Task: estimate the LDA result for NiCo3Al2 in P4/mmm.
Answer: total magnetic moment per atom 0.37 Bohr magnetons per atom

Q: What does r2SCAN give for monoclinic V-Fe-Ni compound VFe2Ni2 in #12 (remark: not the ground state; doubtful)?
A: The total magnetic moment per atom is 0.93 Bohr magnetons per atom.

Q: What does HSE06 give for hexagonal Np-Al-Ga compound NpAlGa in #191 (2/2 superlattice)?
A: The total magnetic moment per atom is 1.38 Bohr magnetons per atom.

Task: estimate the BEEF-vdW result for Hf4MnFe3 in P4/mmm.
Answer: total magnetic moment per atom 0.03 Bohr magnetons per atom

Q: What does PBEsol give for monoclinic KRbGd2Se2S2 in #6 (2/2 superlattice)?
A: The total magnetic moment per atom is 1.75 Bohr magnetons per atom.

Q: What does PBEsol give for ZnCoPd6 in P-3m1 (2 + 2 superlattice)?
A: The total magnetic moment per atom is 0.39 Bohr magnetons per atom.

Q: What does r2SCAN give for rhombohedral Mg-Co-Cd compound Mg2CoCd3 in #166?
A: The total magnetic moment per atom is 0.27 Bohr magnetons per atom.

Q: What does r2SCAN give for rhombohedral Sc-Os-Co compound Sc2Os3Co in #166?
A: The total magnetic moment per atom is 0.19 Bohr magnetons per atom.

Q: What does PBEsol give for tetragonal Os-Mn-Sn compound OsMnSn4 in #97?
A: The total magnetic moment per atom is 0.45 Bohr magnetons per atom.

Q: What does HSE06 give for FePtCo2Mn4Pd4 in P1 (2 + 2 superlattice) (remark: not the ground state)?
A: The total magnetic moment per atom is 2.12 Bohr magnetons per atom.

Q: What does r2SCAN+D3(BJ) give for monoclinic SrCaVO3 (strontium calcium vanadium oxide) in #10 (1/1 superlattice) (remark: not the ground state)?
A: The total magnetic moment per atom is 0.50 Bohr magnetons per atom.

Q: What does HSE06 give for an atomically thin sheet of Mn2Ga2Se5 (manganese gallium selenide) (remark: not the ground state)?
A: The total magnetic moment per atom is 1.11 Bohr magnetons per atom.